First-principles data

## sodium dititanate [C2/m]
r2SCAN+D3(BJ)-ATM results
remark: doubtful: it includes the strain energy of another functional's geometry
formation enthalpy: -2.88 eV/atom
expt.: Na2Ti2O5 (orthorhombic): formation enthalpy = -2539.7 kJ/mol (298.15 K)

## LuScSe2 [R-3m]
PET-MAD-S 1.6 (machine-learned potential) results
formation enthalpy: -1.83 eV/atom

## La3Fe6Si2Ge [C2/m]
DFT-PBEsol results
remark: doubtful: it relaxed to a cell whose proportions differ from the given one's by over 8%
formation enthalpy: -0.35 eV/atom

## MgSe2 [Pnnm]
WC results
formation enthalpy: -0.84 eV/atom

## Nb2NiAl8 [P4/mmm]
DFT-HSE06 results
formation enthalpy: -0.38 eV/atom

## AuAlSe2 [Pccm]
vdW-DF3-opt1 results
formation enthalpy: -0.53 eV/atom

## NbSnSSe3 [P3m1]
r2SCAN+D3(BJ) results
formation enthalpy: -0.71 eV/atom

## TiMo2RuN2 [Imm2]
r2SCAN+SOC results
formation enthalpy: -0.53 eV/atom

## Sr2Mg2HfScPd4 [C222]
optPBE-vdW results
formation enthalpy: -0.60 eV/atom

## ZnIn3AsS4 [P1]
r2SCAN+D4 results
formation enthalpy: -0.75 eV/atom

## Ba4Hg2BiAsSb2 [Pm]
DFT-PBEsol results
formation enthalpy: -0.82 eV/atom

## MgInAlSe2S2 [C2]
DFT-r2SCAN results
formation enthalpy: -1.14 eV/atom

## Cd3Al3Sb3SO2 [Cm]
DFT-PBEsol results
formation enthalpy: -0.59 eV/atom

## Pd5SnP [P4/mmm]
DFT-PBEsol results
formation enthalpy: -0.59 eV/atom

## rock salt carborundum
DFT (LDA) results
formation enthalpy: 0.41 eV/atom
expt.: SiC (cubic, beta, F-43m): formation enthalpy = -65.3 kJ/mol (298.15 K)

## MgTaIr2 [P4/mmm]
DFT-HSE06 results
remark: doubtful: it includes the strain energy of another functional's geometry
formation enthalpy: -0.67 eV/atom

## Cr2Fe3CoGa2C2 [Fmmm]
DFT-PBEsol results
formation enthalpy: -0.12 eV/atom

## cubic inverse perovskite Ba3SnN
PET-OMAD-S (machine-learned potential) results
formation enthalpy: -0.55 eV/atom

## Ta2Ti3VC3 [P3m1]
r2SCAN+D3(BJ) results
formation enthalpy: -0.69 eV/atom

## BaTeI [Immm]
DFT-r2SCAN results
formation enthalpy: -1.84 eV/atom

## Ca2SrTi2O7 [I4/mmm]
DFT-PBEsol results
remark: doubtful: two programs disagree under PBEsol
formation enthalpy: -3.20 eV/atom

## CaY2O4 [Fd-3m]
r2SCAN+D3(BJ) results
formation enthalpy: -3.68 eV/atom

## TlVTe3 [C222_1]
vdW-DF-cx results
remark: doubtful: it includes the strain energy of another functional's geometry
formation enthalpy: -0.23 eV/atom

## Ca2PdPtGa4Sn2 [Amm2]
DFT-HSE06 results
formation enthalpy: -0.66 eV/atom